First-principles data

## In6Ga6TeS2Se9 [P31m]
PBE+D3(BJ) results
density: 5.127 g/cm³
mean distance to the nearest neighbour: 2.554 Å
lattice constant a: 6.727 Å
lattice constant c: 16.61 Å
mean distance from S to its 3 nearest neighbours: 2.520 Å
mean distance from Te to its 3 nearest neighbours: 2.802 Å

## TiMoSe4 [P-6m2]
r²SCAN+rVV10 results
computed band gap: 0.00 eV